Task: estimate the transition-state theory on optB88-vdW//r²SCAN+rVV10 (no better than guessing on published processes) result for the initial uptake of tricarbonyl(trimethylenemethane)ruthenium after the inhibitor acetic acid (100 Pa; a layer with a one-molecule gap in each cell wherever it stays) on clean TiN(100) vs. a-SiO2 with 4.1 OH/nm² (p_precursor = 10 Pa) (remark: r2SCAN+rVV10 missed its lab check on sticking probabilities; first steps on ideal surfaces, not a film's selectivity; one patch of a glass that a learned potential made; the limits are for a further step that takes 1 s or no time; the reference surface relaxed to a lower form; the slab has a lower form; this approach missed its lab check on selectivity; uptake on TiN(100) is rough).
Answer: lower end of the estimated range of log10 of the TiN(100) versus SiO2 uptake-rate ratio at 150 °C -3.2 and upper limit of the base-10 logarithm of the uptake rate on TiN(100) relative to SiO2 at 150 °C 11.7

Q: What does LDA give for monolayer Ga2S3 in the α-In2Se3 structure (at -2% biaxial strain, in a form with sixfold metals and the middle anion moved along a lattice vector, on the polar form's lattice) (remark: not checked against measurements)?
A: The relative energy with respect to the polar structure is 92.71 meV per 5-atom cell.

Q: What does r²SCAN give for an O atom (bonded to 3 In and 1 Zn at 2.13 to 2.25 Å) in amorphous In-Ga-Zn-O (In:Ga:Zn = 2:2:1) (no defects, quench #5) (remark: such values missed their lab check; a learned potential made the glass)?
A: The ¹⁷O quadrupolar coupling constant C_Q is 2.81 MHz and the asymmetry parameter of the nuclear quadrupole interaction is 0.81.

Task: estimate the r²SCAN result for monoclinic (P21/c) ZrO2 with Al on 6.25% of the cation sites and compensating vacancies on 1.56% of the O sites (clamped to the polar phase's (001) plane at +1% biaxial strain, in its own lowest orientation, one quasi-random Zr30Al2O63 cell) (remark: not checked against measurements).
Answer: energy relative to the polar o-phase (Pca2_1) film -44.8 meV per formula unit

Q: What does r²SCAN on r²SCAN+rVV10 geometries give for the reaction Hf-O + H2O → Hf-OH + H-O of one molecule with one Hf-O bond in amorphous phase of HfO2 (one bond selected for low ETS, r = 2.08 Å, CN(attacked Hf) = 6 O, CN(leaving O) = 3 Hf, θ(Hf–O–Hf) = 106° and 147° relative to the bond) (remark: barely checked against measurements; a learned potential made the glass; other bonds change too; probably about 0.2 eV too low, to judge by coupled cluster on molecules; the search is unsure in glasses with a metal; the attacked bond doesn't fully break)?
A: The transition state energy ETS (referenced to the free gas and pristine glass) is -0.48 eV and the transition-state energy above the molecule's lowest state beside the bond is 0.55 eV.

Task: estimate the binary-encounter-Bethe (BEB) theory on Hartree-Fock orbitals with an ωB97M-V threshold result for gaseous CF3C≡CH (name: 3,3,3-trifluoropropyne) (remark: not checked against measurements).
Answer: electron collisional ionisation rate coefficient in a Maxwellian plasma with kT_e = 2 eV 6.6e-17 m³/s, electron collisional ionisation rate coefficient in a Maxwellian plasma with kT_e = 3 eV 6.9e-16 m³/s, electron collisional ionisation rate coefficient in a Maxwellian plasma with kT_e = 5 eV 5.6e-15 m³/s and electron collisional ionisation rate coefficient in a Maxwellian plasma with kT_e = 10 eV 3.6e-14 m³/s

Task: estimate the r²SCAN result for ordered Si-for-Ga substitution (1 per 8 Ga sites) in gallium arsenide (No. 216) (neutral Ga7SiAs8 supercell, space group F-43m, uniaxial tension along [111], all other stress components relaxed).
Answer: σ_true (tension, ε = 1%) 0.72 GPa, σ_true (tension, ε = 2.5%) 2.14 GPa, σ_true (tension, ε = 5%) 4.58 GPa, σ_true (tension, ε = 7.5%) 6.95 GPa, σ_true (tension, ε = 10%) 8.95 GPa and σ_true (tension, ε = 12.5%) 10.5 GPa

Task: estimate the transition-state theory on optB88-vdW//r²SCAN+rVV10 result for the reaction O-[C6H15Si]* + HfCp(NMe2)3 → O-Hf(C5H5)(NMe2)2* + [C6H15Si]NMe2 (HfCp(NMe2)3 = (cyclopentadienyl)tris(dimethylamido)hafnium) at a full inhibitor layer of butyl(dimethylamino)dimethylsilane (bound by SiMe2(nBu)(NMe2) + H* → SiC6H15* + C2H7N; 2.1 per nm²) on amorphous SiO2 surface with an OH density of 4.1 nm⁻² (1.45 nm² periodic slab, gas held at 10 Pa) (remark: not checked against measurements; a higher saddle may lie on the way; from a constrained structure, not a true saddle; one patch of a glass that a learned potential made; the slab has a lower form; with estimated vibrations).
Answer: log10 of the rate constant from the adsorbed state in s⁻¹ at 250 °C -20.1

Q: What does LDA give for KTaO3 (perovskite) ((001) film at +1% biaxial strain, space group Amm2, pseudocubic axes a ≤ b, single domain at 0 K and fixed strain) (remark: the same calculation in r2SCAN+rVV10 missed its lab check; the cell is polar, so this may be a frozen ferroelectric's response; the soft mode is very sensitive to the pseudopotentials)?
A: The lowest principal static dielectric constant is 79.4, the middle eigenvalue of the static dielectric tensor is 234 and the maximum principal static relative permittivity is 349.

Task: estimate the HSE06 result for the point defect Sn(C) in 3C-silicon carbide (No. 216).
Answer: closest tin–silicon distance, charge state +3 2.38 Å, displacement of Sn from the lattice site in charge state +3 0.01 Å, closest tin–silicon distance, charge state +2 2.32 Å, displacement of Sn from the lattice site in charge state +2 0.04 Å, closest tin–silicon distance, charge state +1 2.30 Å and displacement of Sn from the lattice site in charge state +1 0.05 Å

Q: What does ωB97M-V/C-PCM//B3LYP-D4 give for the aqueous cleavage of the Si-O bond of Si(OH)-O at a bridgehead of the cage Si(OSiH2O)3SiH (a cluster model of SiO2) by OH⁻ (3 further explicit waters, etchant at 1 mol/L, associative path) (remark: this method missed its lab check)?
A: The free energy of activation ΔG_act (25 °C, max. rise from reactants or any prior minimum) is 57.5 kJ mol⁻¹ and the base-10 logarithm of the per-bond Eyring rate in s⁻¹ at 25 °C and an etchant concentration of 1 mol L⁻¹ is 2.7.

Q: What does RPBE//r²SCAN+rVV10 give for the reaction O-H* + RuO4 → O* and (RuO4·H)* on TiN(111) + 1 ML O (next-layer N sites) + 1/3 ML H (on O) (0.93 nm² of surface per supercell) (remark: r2SCAN+rVV10 missed its lab check on barriers; includes a rearrangement of the surface)?
A: The ΔE‡ (from the adsorbed state) is 0.15 eV.

Q: What does r²SCAN+rVV10 give for a surface Ga atom (bonded to 4 O, and to O of the adsorbate; 2.3 Å below the adsorbate-free surface's top heavy atom) beside intact adsorbed iPrOH on OH-terminated amorphous InGaZnO4 (6.9 OH nm⁻²) (adsorbate coverage of 0.86 per nm²) (remark: one small patch, and a learned potential made the glass; the surface is metastable, as it has a lower form)?
A: The shortest Ga–O bond length is 1.86 Å, the maximum Ga–O bond length is 1.96 Å and the length of the Ga-O bond to the adsorbed species is 2.11 Å.

Q: What does ωB97X-D3(BJ) give for gaseous OsOCl3 (name: trichlorooxoosmium)?
A: The minimum Hirshfeld atomic spin population ρs(Cl) is 0.05 and the highest chlorine atomic spin population (Hirshfeld) is 0.08.

Task: estimate the RPBE on rescaled r²SCAN geometries (VASP) result for F interstitial at the (111) intrinsic stacking fault in ruthenium (No. 225) (remark: not checked against measurements).
Answer: segregation energy for the most stable site in the planar fault, with negative values meaning binding 0.237 eV and segregation energy at the lowest-energy site near the fault (negative = bound) -0.016 eV

Task: estimate the scalar-relativistic PBE0 result for a pair of neutral Te and Tl atoms in vacuum (collision: head-on, energy: CM frame, electronic state: lowest found) (remark: not checked against measurements; lacks spin-orbit coupling, which matters here).
Answer: closest-approach distance at 1 eV 2.084 Å, closest-approach distance at 3 eV 1.990 Å, closest-approach distance at 10 eV 1.804 Å, closest-approach distance at 30 eV 1.572 Å and closest-approach distance at 100 eV 1.292 Å

Q: What does RPBE ΔSCF on r²SCAN+rVV10 geometries give for a C atom (in C2H5O; bonded to 2 H, O and C) of reacted EtOH (split into C2H5O (on Ta) and H (on Ta)) on clean Ta(110) (adsorbate coverage of 0.81 per nm²) (remark: not checked against measurements; other products may be lower)?
A: The core-level C 1s binding-energy shift (relative to C bonded to 2 H, O and C in gaseous EtOH, after adding the adsorbate-free surface's work function) is -1.31 eV.

Task: estimate the HSE06 (partly with r²SCAN force constants) + T-matrix and Boltzmann transport result for the point defect Ir(Al) in 2H-aluminum nitride (defect charge +2, conc. 1E20 cm-3, temp. 300 K, relaxation-time approx., w/o free-carrier scattering) (remark: the same calculation in r2SCAN missed its lab check on dopants that give free carriers; the defect's scattering is probably a little low; from a small supercell, whose images affect the defect strongly).
Answer: frequency below which phonons carry 50% of the heat 6.7 THz and Λph at 50% cumulative κph 47 nm

Q: What does HSE06-D3(BJ)//r²SCAN+rVV10 give for the reaction O-H* + MoO2Cl2 → O-MoO2Cl* + HCl on OH-covered wurtzite CoO(0001) (5.7 bridging OH/nm²) as a model for the native oxide on Co (1.40 nm² of surface per supercell) (remark: not checked against measurements; other bonds change too)?
A: The energy of the separated products relative to the separated reactants is -1.50 eV.

Q: What does r²SCAN + T-matrix and Boltzmann transport give for the point defect F(Si) in diamond cubic silicon (neutral charge state, 1 unpaired electron, off-site F, resembling a vacancy–interstitial pair) (remark: this method missed its lab check; leaves out scattering by the defect's spin or reorientation; rough, as its spin state depends on the k-points; rough, as an atom is too loosely held to be harmonic)?
A: The defect concentration giving ΔκL/κL,0 = −10% at room temperature is 1.5e+18 cm^-3 and the defect concentration giving ΔκL/κL,0 = −50% at room temperature is 2.8e+19 cm^-3.

Task: estimate the ωB97M-V//ωB97X-D3(BJ) result for the gas-phase reaction e + P(OH)2 → OH⁺ + P(OH) + 2e (remark: not checked against measurements).
Answer: 0 K thermochemical limit for the reaction 17.11 eV

Task: estimate the r²SCAN + transition-state theory with a kT/h prefactor result for a Si dangling bond (backed by three Si) near the interface of Si2N2O on Si(001) (1.0 Å into the Si from interface 2, total charge +1, reaction: Si-H + H in a bond of the channel → bare Si + H2) (remark: one path at one site in one model; the H2 is bound to the site; the same calculation in HSE06 missed its lab check).
Answer: common logarithm of the zero-point-corrected back-reaction rate in s⁻¹ at 125 °C 10.7 and common logarithm of the zero-point-corrected back-reaction rate in s⁻¹ at 400 °C 11.8

Q: What does HSE06 on r²SCAN geometries give for Tl-substituted In2O3 (Ia-3, 3.12% of In atoms replaced, dopant density 9.5×10²⁰ cm⁻³) (ordered array of neutral impurities, 6 nearest-neighbor O, pure host's r2SCAN lattice, local symmetry 2, spin-orbit coupling neglected) (remark: not checked against measurements)?
A: The theoretical host bandgap before doping is 2.587 eV.

Task: estimate the r²SCAN+rVV10//rev-vdW-DF2 result for the dissociation of adsorbed Al(C2H5)2(CH3O) into adsorbed Al(C2H5)(CH3O) and C2H5 on the Al-terminated Al3Ta(110) surface (remark: this method puts whole depositions too far uphill).
Answer: energy change of the surface reaction, each species adsorbed on its own 0.28 eV

Task: estimate the harmonic transition-state theory on rev-vdW-DF2 result for the reaction Al(C2H5)3* + CuI* → Al(C2H5)3I* + Cu* on the Al-terminated θ-CuAl2(001) surface (remark: this method missed its lab check on barriers; the surface itself rearranges; further bonds break past the saddle).
Answer: log10 of the forward rate coefficient in s⁻¹ per surface site at 200 °C, for unit coverages of the reactants 5.9, log10 of the forward rate coefficient in s⁻¹ per surface site at 300 °C, for unit coverages of the reactants 6.9, log10 of the forward rate coefficient in s⁻¹ per surface site at 400 °C, for unit coverages of the reactants 7.6 and log₁₀(k_−1/s⁻¹), reverse step, per site with θ = 1 for each reacting adsorbate, T = 300 °C 10.1

Task: estimate the PBEsol result for perovskite-phase CaTiO3 with Si occupying 1 of the Ti sites in 8 formula units (monodomain P-1 crystal, stress-free lattice, a ≤ b ≤ c in the pseudocubic frame, fixed-strain values at 0 K) (remark: the same calculation in r2SCAN+rVV10 missed its lab check; functionals disagree over twofold along one direction; r2SCAN+rVV10 overestimates undoped CaTiO3's permittivity).
Answer: Tr(ε_static)/3 242, a-axis static dielectric constant 198, total (electronic + ionic) dielectric constant along b 232 and static dielectric tensor component εcc 298

Task: estimate the scalar-relativistic r²SCAN result for a pair of neutral Ca and Au atoms in vacuum (most stable electronic state found, plus sign indicates excess positive charge on the Au side).
Answer: electric dipole moment at an internuclear distance of 0.3 Å 3.02 D, electric dipole moment at an internuclear distance of 0.35 Å 0.47 D, electric dipole moment at an internuclear distance of 0.4 Å 1.76 D, electric dipole moment at an internuclear distance of 0.45 Å -1.13 D, electric dipole moment at an internuclear distance of 0.5 Å -1.73 D and electric dipole moment at an internuclear distance of 0.6 Å -4.46 D

Q: What does PBEsol give for AuCu3-type YIn3 (Pm-3m) (remark: not checked against measurements)?
A: The areal ballistic conductance for transport normal to the (001) plane is 0.677 ×10¹⁵ S/m², the areal ballistic conductance for transport normal to the (110) plane is 0.677 ×10¹⁵ S/m², the areal ballistic conductance for transport normal to the (111) plane is 0.664 ×10¹⁵ S/m² and the average Sharvin conductance per unit area over all plane orientations is 0.677 ×10¹⁵ S/m².

Q: What does r²SCAN+SOC + Boltzmann transport with a constant mean free path give for Li2AgAl (No. 216) (at the r2SCAN equilibrium geometry) (remark: the same calculation in r2SCAN missed its lab check)?
A: The ordinary Hall coefficient R0 in the weak-field limit at 295 K (negative for electron-like carriers) is 0.613 ×10⁻¹⁰ m³/C.

Q: What does HSE06 (relaxed in HSE06) give for oxygen vacancy in amorphous In–Ga–Zn–O (In:Ga:Zn = 5:1:3) (sample #3 (168 atoms), Fermi level at the CBM, relative to ½O2) (remark: a learned potential made the glass; not checked against measurements)?
A: The E_form,min + E_mig (long-range), charge +2 is 3.09 eV.

Q: What does optB86b-vdW on r²SCAN geometries give for Pt on Al's site in RuAl (Pm-3m) (rich limits set by the pure elements or spontaneous vacancies, ignoring other compounds) (remark: not checked against measurements)?
A: The dissolution energy of Pt from bulk Pt (Ru-rich) is 0.52 eV and the dissolution energy of Pt from bulk Pt (Al-rich) is 1.78 eV.

Task: estimate the optB88-vdW on rev-vdW-DF2 geometries result for an ordered monolayer of the amine C12H27N (R-NH2 → RNH2*, R = dodecyl) on unmodified Cu2O (111) surface (areal density 3.23 nm⁻², 1-molecule supercell) (remark: this kind of calculation missed its lab check; such changes were mostly too negative; a non-stoichiometric surface may be more stable; includes a rearrangement of the surface).
Answer: ΔWF upon coating (vacuum-level offset, band bending not included) -2.46 eV